With r2SCAN, we obtain for an O atom (bonded to 2 In and 2 Ga; 3.67 Å from the defect) at interstitial H (charge -1; as a hydroxyl; nearest metals Ga at 2.5 Å, In at 2.5 Å, Ga at 2.6 Å, Ga at 3.0 Å and Ga at 3.0 Å) in amorphous In-Ga-Zn oxide (In:Ga:Zn = 2:3:1) (remark: such values missed their lab check; a learned potential made the glass; it may ionize in a larger cell; metals trap two of the electrons, and in HSE06 such forms are almost never as stable as charge +1) a ¹⁷O QCC (C_Q) of -2.50 MHz and an electric field gradient asymmetry parameter of 0.78.
With PBEsol, we obtain for the band of the bend of SiH bonded to two Ge (mixed with the bend of H bonded to two Si; the lower in wavenumber of 2 such; one mode per cell) at the reacting site after the step H* + H* → H2(g) (with both atoms from the first of two neighbouring top atoms that aren't dimerised (SiH-H and SiH-H); each site atom also has an outer H) on H-covered Ge(001)-2×1, with its top layer of Si (2.6 nm² per periodic cell) (remark: not checked against measurements; the product may have lower forms) an IR band intensity per simulation cell (electric field along the surface normal) of 0.0 km/mol.
With r2SCAN+rVV10, we obtain for the reaction O-Zr(C5H5)(NMe2)2* → O-Zr(C5H5)(NMeCH2)* + HNMe2 (hydrogen transfer between ligands; following O-H* + ZrCp(NMe2)3 → O-Zr(C5H5)(NMe2)2* + HNMe2; the grafted Zr is bonded to two O of the surface) on m-ZrO2(-111) surface hydroxylated with 4.5 bridge-bonded OH per nm² (in-plane supercell area 1.33 nm²) a TS distance between the H and N atoms that become bonded of 1.25 Å, a R(C-H) in the transition-state geometry, bond broken of 1.67 Å, a TS bond length of the shorter of the two Zr–N bonds that are cleaved of 2.50 Å, a R(Zr-N) in the transition-state geometry, longer of the two bonds broken of 2.65 Å and a lower bound on the magnitude of the imaginary frequency at the transition state of 993 cm-1.
With PBEsol, we obtain for O atoms randomly occupying interstitial sites in Al-Sc compound Al3Sc in Pm-3m (2.9 defects per 100 lattice sites) a density of states at the Fermi level of 0.34 states/(eV atom).
With r2SCAN, we obtain for an O atom (bonded to 1 In, 1 Ga and 2 Zn; 2.90 Å from the defect) at interstitial H (charge -1; as a hydroxyl; nearest metals Zn at 2.3 Å, Zn at 2.5 Å, In at 2.8 Å, In at 2.8 Å and Zn at 2.9 Å) in amorphous In-Ga-Zn oxide (In:Ga:Zn = 3:1:2) (remark: not checked against measurements; a learned potential made the glass; it may ionize in a larger cell; metals trap two of the electrons, and in HSE06 such forms are almost never as stable as charge +1; without the cell's charged background, about 0.2 eV higher per unit of positive charge; with the core hole its sign may differ) an initial-state chemical shift of the O 1s binding energy from its mean in the defect-free film of 0.44 eV and an initial-state oxygen 1s core-electron binding energy minus that of the same atom without the defect of 0.06 eV.
Calculations on the reaction CHNH2* → NH2* + CH* on Si-terminated PtSi(011) (axes b < a < c) with r2SCAN+rVV10//rev-vdW-DF2 (remark: the same calculation in rev-vdW-DF2 missed its lab check) yield an activation energy (Ea) relative to the adsorbed reactant state of 1.18 eV.
With r2SCAN-D4//ωB97X-D3(BJ), we obtain for the polar dissociation of an isolated IrF2(NH2) molecule to IrF2⁻ and NH2⁺ by electron impact (remark: not checked against measurements) a thermodynamic energy threshold E_thr at 0 K of 11.22 eV.
Calculations on [TiO(OH)3]⁻ in aqueous solution (tetrahedral geometry, singlet state) with B3LYP-D4/C-PCM with no outer waters yield a bond length R(Ti–O_oxo) of 1.677 Å and a Ti–O distance to the hydroxido ligand of 1.888 Å.
Calculations on the reaction CH3CH2OH* + F* → CH3CH2O* + HF* on the Ir(111) surface with RPBE//rev-vdW-DF2 (remark: not checked against measurements) yield a ΔE_rxn (species adsorbed separately) of 0.15 eV.
With r2SCAN, we obtain for Pt replacing Si (Pt(Si)) in titanium silicide TiSi in Pnma a defect relaxation volume (192-site supercell) of 7.4 Å^3, a minimum interatomic distance between the defect atom and Si of 2.38 Å and a Bader charge of the Pt defect atom of -2.27 e.
With CCSD(T)//ωB97X-D3(BJ), we obtain for the RuOCl2⁺ + Cl + 2e⁻ channel in electron ionization of gaseous RuOCl3 (remark: not checked against measurements; some of this molecule's thresholds have a large triples correction) a thermodynamic energy threshold E_thr at 0 K of 11.99 eV.
With r2SCAN, we obtain for a Zn atom (with a share of the trapped electrons; neighbours O at 1.99, 2.00 and 2.02 Å; nearest metal Ga at 2.44 Å; 1.86 Å from the defect) at an O vacancy holding one H (charge -1; as H on metal; the missing O was bonded to 3 In and 1 Ga; nearest metals Ga at 1.5 Å, Zn at 1.9 Å, Ga at 2.2 Å, Zn at 3.2 Å and Ga at 3.3 Å) in amorphous form of InGaZnO4 (remark: not checked against measurements; a learned potential made the glass; metals trap two of the electrons, and in HSE06 such forms are almost never as stable as charge +1; without the cell's charged background, about 0.2 eV higher per unit of positive charge; with the core hole its sign may differ) an initial-state chemical shift of the Zn 1s binding energy from its mean in the defect-free film of 0.41 eV and an initial-state zinc 1s core-electron binding energy minus that of the same atom without the defect of 0.50 eV.